Task: estimate the r2SCAN result for interstitial nitrogen in CoAl₃ intermetallic in C2/m, monoclinic.
Answer: binding energy of an extra nitrogen atom to the host lattice 0.21 eV, V(host + one N atom) − V(host) 6.9 Å^3 and change in the cell's net magnetic moment due to a single nitrogen interstitial 0.00 Bohr magnetons

Q: What does r2SCAN give for interstitial nitrogen in cadmium zinc oxide (Cd₄ZnO₅) in R3m, rhombohedral (remark: may include the filling of a band)?
A: The binding energy of an extra nitrogen atom to the host lattice is -2.46 eV.

Task: estimate the r2SCAN result for interstitial nitrogen in MnFe₅ intermetallic in Amm2, orthorhombic.
Answer: binding energy of an extra nitrogen atom to the host lattice 0.76 eV, V(host + one N atom) − V(host) 4.5 Å^3 and change in the cell's net magnetic moment due to a single nitrogen interstitial -1.86 Bohr magnetons

Task: estimate the r2SCAN result for interstitial nitrogen in Pd₆Al₅ intermetallic in Immm, orthorhombic (remark: with the framework broken).
Answer: binding energy of an extra nitrogen atom to the host lattice -0.48 eV

Q: What does r2SCAN give for interstitial N in Sc5S7 in C2/m?
A: The binding energy of an extra nitrogen atom to the host lattice is -0.70 eV, the V(host + one N atom) − V(host) is 9.5 Å^3 and the change in the cell's net magnetic moment due to a single nitrogen interstitial is 0.00 Bohr magnetons.

Q: What does r2SCAN give for interstitial nitrogen in Ni₄GeSi₃ in P2₁/m, monoclinic?
A: The binding energy of an extra nitrogen atom to the host lattice is -1.55 eV, the V(host + one N atom) − V(host) is 9.1 Å^3 and the change in the cell's net magnetic moment due to a single nitrogen interstitial is 0.00 Bohr magnetons.

Q: What does r2SCAN give for interstitial nitrogen in half-Heusler CuMgSb?
A: The binding energy of an extra nitrogen atom to the host lattice is -1.01 eV, the V(host + one N atom) − V(host) is 11.7 Å^3 and the change in the cell's net magnetic moment due to a single nitrogen interstitial is 0.00 Bohr magnetons.

Q: What does r2SCAN give for interstitial nitrogen in La₃PbSn₆ intermetallic in Cmmm, orthorhombic?
A: The binding energy of an extra nitrogen atom to the host lattice is 0.04 eV, the V(host + one N atom) − V(host) is 11.6 Å^3 and the change in the cell's net magnetic moment due to a single nitrogen interstitial is 0.00 Bohr magnetons.

Task: estimate the r2SCAN result for a nitrogen interstitial in hafnium titanium nitride (HfTi₄N₄) in I4/m, tetragonal.
Answer: binding energy of an extra nitrogen atom to the host lattice 3.40 eV, V(host + one N atom) − V(host) 0.8 Å^3 and change in the cell's net magnetic moment due to a single nitrogen interstitial 0.00 Bohr magnetons

Task: estimate the r2SCAN result for interstitial nitrogen in manganese carbide (Mn₃C₂) in R3̄c, rhombohedral (remark: with one C atom pushed out of its site, with the framework broken).
Answer: binding energy of an extra nitrogen atom to the host lattice -1.53 eV

Task: estimate the r2SCAN result for interstitial nitrogen in SrAg₉Ga₂ intermetallic in I4₁/amd, tetragonal.
Answer: binding energy of an extra nitrogen atom to the host lattice -0.90 eV, V(host + one N atom) − V(host) 4.7 Å^3 and change in the cell's net magnetic moment due to a single nitrogen interstitial 0.00 Bohr magnetons

Task: estimate the r2SCAN result for interstitial nitrogen in MAX-phase GaZr₂C.
Answer: binding energy of an extra nitrogen atom to the host lattice 0.87 eV, V(host + one N atom) − V(host) 7.6 Å^3 and change in the cell's net magnetic moment due to a single nitrogen interstitial 0.00 Bohr magnetons

Q: What does r2SCAN give for interstitial nitrogen in niobium telluride (Nb₃Te) in Pm3̄n, cubic?
A: The binding energy of an extra nitrogen atom to the host lattice is -0.08 eV, the V(host + one N atom) − V(host) is 14.6 Å^3 and the change in the cell's net magnetic moment due to a single nitrogen interstitial is 0.00 Bohr magnetons.

Q: What does r2SCAN give for interstitial nitrogen in Ta₃W intermetallic in Immm, orthorhombic (remark: sensitive to the k-mesh)?
A: The binding energy of an extra nitrogen atom to the host lattice is 2.42 eV.

Q: What does r2SCAN give for interstitial nitrogen in Co₃Ni₂ intermetallic in R3̄m, rhombohedral?
A: The binding energy of an extra nitrogen atom to the host lattice is -0.88 eV, the V(host + one N atom) − V(host) is 8.2 Å^3 and the change in the cell's net magnetic moment due to a single nitrogen interstitial is -1.25 Bohr magnetons.

Q: What does r2SCAN give for a nitrogen interstitial in Hf₃C₂N in P3̄m1, trigonal?
A: The binding energy of an extra nitrogen atom to the host lattice is -2.37 eV, the V(host + one N atom) − V(host) is 9.8 Å^3 and the change in the cell's net magnetic moment due to a single nitrogen interstitial is 0.00 Bohr magnetons.

Q: What does r2SCAN give for interstitial N in HfMoC2 in R3m?
A: The binding energy of an extra nitrogen atom to the host lattice is -1.95 eV, the V(host + one N atom) − V(host) is 10.5 Å^3 and the change in the cell's net magnetic moment due to a single nitrogen interstitial is 0.00 Bohr magnetons.

Task: estimate the r2SCAN result for interstitial N in Nb5Si3 in P63/mcm.
Answer: binding energy of an extra nitrogen atom to the host lattice 3.88 eV, V(host + one N atom) − V(host) -0.8 Å^3 and change in the cell's net magnetic moment due to a single nitrogen interstitial 0.00 Bohr magnetons

Q: What does r2SCAN give for interstitial nitrogen in cobalt germanide (Co₇Ge) in Pmm2, orthorhombic?
A: The binding energy of an extra nitrogen atom to the host lattice is -0.78 eV, the V(host + one N atom) − V(host) is 6.0 Å^3 and the change in the cell's net magnetic moment due to a single nitrogen interstitial is -1.32 Bohr magnetons.

Q: What does r2SCAN give for interstitial nitrogen in magnesium silicide (MgSi) in P2₁/m, monoclinic?
A: The binding energy of an extra nitrogen atom to the host lattice is 1.32 eV, the V(host + one N atom) − V(host) is 7.0 Å^3 and the change in the cell's net magnetic moment due to a single nitrogen interstitial is 0.00 Bohr magnetons.

Q: What does r2SCAN+rVV10 give for interstitial nitrogen in Ga₂SiTe in I4̄2d, tetragonal (remark: with the framework broken)?
A: The binding energy of an extra nitrogen atom to the host lattice is -1.02 eV.

Task: estimate the r2SCAN result for interstitial nitrogen in nickel silicide (Ni₇Si₃) in C2/m, monoclinic.
Answer: binding energy of an extra nitrogen atom to the host lattice -1.76 eV, V(host + one N atom) − V(host) 8.6 Å^3 and change in the cell's net magnetic moment due to a single nitrogen interstitial 0.00 Bohr magnetons

Task: estimate the revTPSS result for interstitial nitrogen in vanadium carbide (V₄C₃) in Cmmm, orthorhombic.
Answer: binding energy of an extra nitrogen atom to the host lattice 1.94 eV, V(host + one N atom) − V(host) 2.5 Å^3 and change in the cell's net magnetic moment due to a single nitrogen interstitial 0.00 Bohr magnetons

Task: estimate the r2SCAN result for interstitial nitrogen in Ti₄GeSi₃ in P2₁/m, monoclinic.
Answer: binding energy of an extra nitrogen atom to the host lattice -0.41 eV, V(host + one N atom) − V(host) 5.9 Å^3 and change in the cell's net magnetic moment due to a single nitrogen interstitial 0.00 Bohr magnetons